Computed values

formula & space group & theory & lattice parameter a [angstrom] & lab value \\
\hline
FeAl & Pm-3m & vdW-DF-cx & 2.852 & a = 2.91 Å (B2) \\